Simulation summary

Q: What does r2SCAN give for monoclinic AlLa2Ni2Zn3 in Cm?
A: The CIE 1976 lightness is 80, the a* value is -1, the CIE 1976 b* coordinate is -1 and the CIE 1976 a,b chroma is 2.

Q: What does r2SCAN give for monoclinic AuGeSc2 in P2_1/m?
A: The CIE 1976 lightness is 75, the a* value is 0.00, the CIE 1976 b* coordinate is 2 and the CIE 1976 a,b chroma is 2.

Task: estimate the r2SCAN result for orthorhombic AlCa5Mg2 in Pbam.
Answer: CIE 1976 lightness 85, a* value -2, CIE 1976 b* coordinate 7 and CIE 1976 a,b chroma 7

Q: What does r2SCAN give for tetragonal SbTmZr in I4/mmm?
A: The CIE 1976 lightness is 71, the a* value is 0.00, the CIE 1976 b* coordinate is 0.00 and the CIE 1976 a,b chroma is 0.00.

Task: estimate the r2SCAN+rVV10 result for cubic Ba3NSn in Pm-3m.
Answer: CIE 1976 lightness 62, a* value 0.00, CIE 1976 b* coordinate -3 and CIE 1976 a,b chroma 3

Q: What does r2SCAN give for cubic CuIrRhTi in F-43m?
A: The CIE 1976 lightness is 79, the a* value is 6, the CIE 1976 b* coordinate is -6 and the CIE 1976 a,b chroma is 8.

Task: estimate the r2SCAN result for tetragonal Ca2InPd4Si3 in P-4m2.
Answer: CIE 1976 lightness 85, a* value -5, CIE 1976 b* coordinate 8 and CIE 1976 a,b chroma 10

Q: What does r2SCAN give for tetragonal Au2Sc in I4/mmm?
A: The CIE 1976 lightness is 78, the a* value is -5, the CIE 1976 b* coordinate is 4 and the CIE 1976 a,b chroma is 6.

Q: What does r2SCAN give for Ca8Al in I4/mmm?
A: The CIE 1976 lightness is 87, the a* value is -4, the CIE 1976 b* coordinate is 13 and the CIE 1976 a,b chroma is 14.

Q: What does r2SCAN give for cubic AgAuZn2 in Fm-3m?
A: The CIE 1976 lightness is 84, the a* value is 23, the CIE 1976 b* coordinate is 8 and the CIE 1976 a,b chroma is 25.

Task: estimate the r2SCAN result for tetragonal AuFe2Pd in P4/mmm.
Answer: CIE 1976 lightness 82, a* value 2, CIE 1976 b* coordinate 9 and CIE 1976 a,b chroma 9

Task: estimate the r2SCAN result for trigonal NbTa2 in P-3m1.
Answer: CIE 1976 lightness 73, a* value 6, CIE 1976 b* coordinate -1 and CIE 1976 a,b chroma 6

Task: estimate the r2SCAN result for orthorhombic CaGaIn3Ir in Pmma.
Answer: CIE 1976 lightness 82, a* value 0.00, CIE 1976 b* coordinate 1 and CIE 1976 a,b chroma 1

Q: What does r2SCAN give for rhombohedral Ga3Rh4Y in R-3m?
A: The CIE 1976 lightness is 77, the a* value is -1, the CIE 1976 b* coordinate is 6 and the CIE 1976 a,b chroma is 6.

Q: What does r2SCAN give for orthorhombic Au3La4Pt in Pmm2?
A: The CIE 1976 lightness is 77, the a* value is 4, the CIE 1976 b* coordinate is 17 and the CIE 1976 a,b chroma is 17.

Task: estimate the r2SCAN result for tetragonal MgTiZn2 in P4/mmm.
Answer: CIE 1976 lightness 78, a* value -3, CIE 1976 b* coordinate 1 and CIE 1976 a,b chroma 3

Task: estimate the r2SCAN result for tetragonal Nb2O7Sr3 in I4/mmm.
Answer: CIE 1976 lightness 31, a* value 44, CIE 1976 b* coordinate 14 and CIE 1976 a,b chroma 46

Q: What does r2SCAN give for PaCo3P in I4mm?
A: The CIE 1976 lightness is 82, the a* value is -1, the CIE 1976 b* coordinate is 0.00 and the CIE 1976 a,b chroma is 1.

Q: What does r2SCAN give for orthorhombic CoHfLa2 in Pnma?
A: The CIE 1976 lightness is 82, the a* value is 2, the CIE 1976 b* coordinate is -2 and the CIE 1976 a,b chroma is 2.

Task: estimate the r2SCAN result for monoclinic BiCa2O6Pd in P2_1/c.
Answer: CIE 1976 lightness 58, a* value -3, CIE 1976 b* coordinate -9 and CIE 1976 a,b chroma 10

Q: What does r2SCAN give for monoclinic Ca2PPt6 in C2/m?
A: The CIE 1976 lightness is 80, the a* value is 3, the CIE 1976 b* coordinate is 6 and the CIE 1976 a,b chroma is 7.

Q: What does r2SCAN+rVV10 give for tetragonal CuLaSb2 in P4/nmm?
A: The CIE 1976 lightness is 74, the a* value is -1, the CIE 1976 b* coordinate is -1 and the CIE 1976 a,b chroma is 1.

Task: estimate the r2SCAN+rVV10 result for monoclinic PtRh3Se8 in C2/m.
Answer: CIE 1976 lightness 75, a* value -1, CIE 1976 b* coordinate -4 and CIE 1976 a,b chroma 4

Task: estimate the r2SCAN result for HfCuZn2 in Cmcm.
Answer: CIE 1976 lightness 79, a* value 0.00, CIE 1976 b* coordinate 0.00 and CIE 1976 a,b chroma 0.00

Task: estimate the r2SCAN result for hexagonal CaLaPd4Sn2 in P-6m2.
Answer: CIE 1976 lightness 69, a* value 9, CIE 1976 b* coordinate 5 and CIE 1976 a,b chroma 11

Task: estimate the r2SCAN result for orthorhombic CuGe3La2Rh2 in Amm2.
Answer: CIE 1976 lightness 72, a* value 3, CIE 1976 b* coordinate -1 and CIE 1976 a,b chroma 3

Task: estimate the r2SCAN result for hexagonal GdInZn in P6_3/mmc.
Answer: CIE 1976 lightness 76, a* value 1, CIE 1976 b* coordinate 4 and CIE 1976 a,b chroma 4

Q: What does r2SCAN give for ScMgPdSn in F-43m?
A: The CIE 1976 lightness is 68, the a* value is 12, the CIE 1976 b* coordinate is -6 and the CIE 1976 a,b chroma is 14.

Task: estimate the r2SCAN result for cubic Fe4TiY in F-43m.
Answer: CIE 1976 lightness 81, a* value 5, CIE 1976 b* coordinate 3 and CIE 1976 a,b chroma 6

Task: estimate the r2SCAN result for monoclinic P4SeY5 in C2/m.
Answer: CIE 1976 lightness 64, a* value -1, CIE 1976 b* coordinate -2 and CIE 1976 a,b chroma 2

Task: estimate the r2SCAN result for MnRuIrSn in F-43m.
Answer: CIE 1976 lightness 73, a* value 0.00, CIE 1976 b* coordinate -2 and CIE 1976 a,b chroma 2

Task: estimate the r2SCAN result for tetragonal AsB2Ir5Mg2 in P4/mbm.
Answer: CIE 1976 lightness 74, a* value 1, CIE 1976 b* coordinate -2 and CIE 1976 a,b chroma 2